Ba3Pt8Au (R3m) by r2SCAN meta-GGA => L* (CIELAB colour) 79, a* value 0.00, colour coordinate b* 5, chroma (C*ab) 5
Sc₃Pd₄Al (I4/mmm, No. 139) by r2SCAN meta-GGA => L* (CIELAB colour) 68, a* value 14, colour coordinate b* 14, chroma (C*ab) 19
TiNbSnB (P-6m2, No. 187) by r2SCAN meta-GGA => L* (CIELAB colour) 76, a* value -3, colour coordinate b* 0.00, chroma (C*ab) 3
ZnInGa₂ (P4/mmm, No. 123) by r2SCAN meta-GGA => L* (CIELAB colour) 97, a* value 0.00, colour coordinate b* 0.00, chroma (C*ab) 0.00